DFT results

1. defect complex of an oxygen vacancy and an added nitrogen atom near the a-HfO₂/a-InGaZn₄O₇ heterointerface, z = 0.9 Å into amorphous InGaZn₄O₇, with z = 0 at interface 2: HISS (remark: one site in one model; a metastable level in HSE06; the same calculation in HSE06 missed its lab check) 0/-1 CTL referenced to the VBM of amorphous InGaZn₄O₇ 2.09 eV